Calculated properties

According to HSE06-D3(BJ)//r²SCAN+rVV10, the etch step (*Ge)2(*GeH)Ge(SH) + HBr(g) → (*Ge)2GeBr(SH) + *GeH2 (HBr breaking the Ge-Ge dimer bond) on one-SH-one-H-per-dimer Ge(100)-(2×1) with all SH on the same side of the row (at a site where one Ge atom starts bonded to S at 2.26, Ge at 2.45, Ge at 2.46, Ge at 2.50 Å, 1.28 nm² cell) (remark: r2SCAN+rVV10 missed its lab check on barriers; a lower path may exist) has an activation barrier (from the adsorbed state) of 1.31 eV, a transition-state energy (relative to the separated reactants) of 0.91 eV and a reverse barrier of 1.03 eV.
According to r²SCAN+rVV10, the reaction O-H* + O-Al(OH)2* → (O)2Al(OH)* + H2O (condensation; following O-H* + AlMe3 → O-AlMe2* + CH4 and then O-AlMe2* + H2O → O-AlMe(OH)* + CH4 and then O-AlMe(OH)* + H2O → O-Al(OH)2* + CH4; the grafted Al is bonded to one O and one OH of the surface) on OH-terminated amorphous SiO2 (4.1 OH nm⁻²) (1.45 nm² cell) (remark: not checked against measurements; one patch of a glass that a learned potential made) has an activation barrier of 0.59 eV, a reverse barrier (from the adsorbed products) of 0.59 eV and an overall barrier (largest rise from any state to a later one, desorption included) of 1.59 eV.